formula  symmetry  system  theory  result
TiNbTe  P4/nmm  -  r2SCAN+D3(BJ)  density of states within about 0.2 eV of the Fermi level 0.759 states/eV per atom
CeMn₃B₂  P6/mmm  -  WC  density of states within about 0.2 eV of the Fermi level 1.031 states/eV per atom; spin polarisation near the Fermi level -58.69 %; largest spin moment on one atom 1.417 μB
beta-Sn  I4₁/amd  shear strain of +4.5% between the [110] and [001] directions  GGA-PBEsol  density of states within about 0.2 eV of the Fermi level 0.469 states/eV per atom; mean Fermi velocity 12.73 10⁵ m/s; energy relative to the unstrained cell 3.482 meV/atom; shear stress 0.964 GPa
Al₅N₃As₂  Cm  -  GGA-PBEsol  density of states within about 0.2 eV of the Fermi level 0.096 states/eV per atom
WAs₂  I4/mcm  -  GGA-PBEsol  density of states within about 0.2 eV of the Fermi level 0.581 states/eV per atom; shear modulus (Hill average) 81.59 GPa; Young's modulus (Hill average) 211.9 GPa; elastic constant C11 302.9 GPa; elastic constant C12 83.45 GPa; elastic constant C13 136.8 GPa
Ti₂O  P4₂/mnm  -  r2SCAN+SOC  density of states within about 0.2 eV of the Fermi level 0.599 states/eV per atom
double perovskite Sr₂CuWO₆  -  +1.5% equibiaxial strain in (100)  GGA-PBEsol  density of states within about 0.2 eV of the Fermi level 0.303 states/eV per atom; energy relative to the unstrained cell 3.460 meV/atom; mean in-plane stress, positive in tension 3.251 GPa
HgInAs  C2/m  -  r²SCAN  density of states within about 0.2 eV of the Fermi level 0.351 states/eV per atom
AsAl3N3Sb  Cm  -  r2SCAN+SOC  density of states within about 0.2 eV of the Fermi level 0.050 states/eV per atom
YRu  Pm3̄m  ε_[111] = -0.75%, uniaxial  r²SCAN  density of states within about 0.2 eV of the Fermi level 0.672 states/eV per atom; mean Fermi velocity 6.908 10⁵ m/s; energy relative to the unstrained cell 0.286 meV/atom; uniaxial stress, positive in tension -0.695 GPa
UCoGa5  P4/mmm  -  PBEsol+SOC  density of states within about 0.2 eV of the Fermi level 0.834 states/eV per atom
ZnRhH6  R-3  -  AM05  density of states within about 0.2 eV of the Fermi level 0.105 states/eV per atom